First-principles data

HISS predicts that HfSn3S5Se3 (space group #6) has a calculated band gap of 1.33 eV.
HSE06 gives the SrAg2GaSn (010) surface (space group #44) (film thickness 6.7 Å) a work function of 3.76 eV.
PBEsol predicts that the (001) surface of MgY6Ru5 (space group Immm) (21.6 Å film) has a work function of 3.52 eV.
LDA gives Hg2Sn4TeSSe4 (space group Cmmm) a density of states within about 0.4 eV of the Fermi level of 0.345 states/eV per atom.
PET-OMat-S (machine-learned potential) gives Mg4ZnIn5 (space group P-1) (remark: without LO-TO splitting) a top optical phonon of 199 cm-1.
r2SCAN gives a neutral missing Ti atom in Ti2Ta5 (space group #139) (35-atom host supercell) (remark: doubtful: the cell's symmetry or starting geometry may have kept it from a lower structure) a mean outward shift of the defect site's first shell of neighbours of -0.101 Å and a largest shift of a host atom of 0.392 Å.
r2SCAN gives Ca2FeN2 (space group C2/m) (remark: not the ground state; doubtful: the run may have ended in a false, metastable or unconverged electronic or spin state) a lattice constant a of 10.80 Å, a lattice constant b of 4.938 Å and a lattice constant c of 6.666 Å.
MACE-MPA-0+D3(BJ) (machine-learned potential) predicts that Y3LuZn4P4O4 (space group #6) has a bulk modulus of 105 GPa.